[rev-vdW-DF2] CaSbS2I [C2/m]: volume = 28.2 Å³ per atom